DFT results

bare β-Si3N4(0001), surface Si atom (bonded to 3 N, and to C of the adsorbate; 0.2 Å below the adsorbate-free surface's top heavy atom; one of 2 alike) beside reacted GaEt3 (split into C2H5Ga (on N) and 2 × C2H5 (on Si)), coverage 0.67 per nm² by r²SCAN ΔSCF on r²SCAN+rVV10 geometries (remark: its lab check passed, but had no case like this; the surface is metastable, as it has a lower form; other products may be lower) -> BE(Si 2p3/2) relative to E_vac of the surface prior to adsorption (single-line experimental calibration) 106.63 eV, ΔBE(Si 2p3/2) vs. the substrate peak -0.17 eV, Si 2p3/2 initial-state shift vs. the substrate line -0.14 eV, final-state component of the Si 2p3/2 CLS (referenced to the substrate line) -0.03 eV
2×1-reconstructed Si(100) slab with both atoms of every dimer singly Cl-terminated, surface Si atom (bonded to 3 Si, and to N of the adsorbate; 1.7 Å below the adsorbate-free surface's top heavy atom) beside reacted Al(NMe2)3 (turned into C6H18AlClN3 (with Cl from the slab, on Si)), at a coverage of 0.85/nm² by HSE06 ΔSCF on r²SCAN+rVV10 geometries (remark: its lab check passed, but had no case like this; other products may be lower; less sure, as electrons probably drifted into a level that the hole pulls down) -> BE(Si 2p3/2) relative to E_vac of the surface prior to adsorption (single-line experimental calibration) 106.06 eV, ΔBE(Si 2p3/2) vs. the substrate peak 0.99 eV